DFT results

With GLLB-SC, we obtain for Sc$_{2}$GaF$_{9}$ (scandium gallium fluoride) in #164 (uniaxial [0001] strain of -1.2%) a mean electron effective mass of 1.04 electron masses. Calculations on AcCd$_{2}$BiO$_{6}$ (actinium cadmium bismuth oxide) in #146 ((0001) in-plane biaxial strain of -3.6%, no out-of-plane cell relaxation) with PBEsol yield a mean electron effective mass of 0.27 electron masses. With r²SCAN, we obtain for Cd$_{5}$Pb$_{2}$Se$_{7}$ (cadmium lead selenide) in #160 a mean electron effective mass of 0.22 electron masses. With r²SCAN, we obtain for NaLiZnTe$_{2}$ (sodium lithium zinc telluride) in #156 ((0001) in-plane biaxial strain of +3%, no out-of-plane cell relaxation) a mean electron effective mass of 0.14 electron masses. With rVV10, we obtain for C$_{4}$H$_{5}$N$_{3}$O$_{5}$ in #2 (at a pressure of 1 GPa) (remark: doubtful) a mean electron effective mass of 5.39 electron masses. Calculations on NaGaGeO4 in I-4 with r²SCAN yield a mean electron effective mass of 0.41 electron masses. Calculations on SBr$_{3}$ in #8 with PBEsol+D3 (remark: doubtful) yield a mean electron effective mass of 2.11 electron masses. With r²SCAN, we obtain for Li$_{4}$MgP$_{2}$ (lithium magnesium phosphide) in #166 a mean electron effective mass of 0.23 electron masses. With r²SCAN, we obtain for B$_{2}$Sc$_{3}$N$_{4}$P in #119 a mean electron effective mass of 0.53 electron masses. Calculations on CoCs$_{2}$SeSF in #8 with r2SCAN+rVV10 (remark: doubtful) yield a mean electron effective mass of 0.89 electron masses. With HSE06, we obtain for Al$_{2}$Ga$_{4}$AsSb$_{5}$ in #5 ((001) in-plane biaxial strain of +1%, no out-of-plane cell relaxation) a mean electron effective mass of 0.06 electron masses. Calculations on CdSr$_{2}$O$_{2}$I$_{2}$ in #12 with PBEsol yield a mean electron effective mass of 0.31 electron masses. Calculations on Sc$_{4}$Ga$_{2}$N$_{3}$P$_{3}$ in #156 with HSE06 yield a mean electron effective mass of 0.33 electron masses. With PBEsol, we obtain for Ga$_{6}$Sr$_{4}$O$_{12}$S in #217 a mean electron effective mass of 0.41 electron masses. With PBEsol, we obtain for Al5As4Sb in I-4 (remark: doubtful) a mean electron effective mass of 0.31 electron masses. With vdW-DF2, we obtain for otavite (CdCO3) in R-3c a mean electron effective mass of 0.52 electron masses.